DFT results

RuSi2 [P4/mmm, no. 123] / HSE06 / mean density of states in a window of roughly ±0.2 eV centred on E_F: 0.157 states/eV per atom / average v_F: 5.480 10⁵ m/s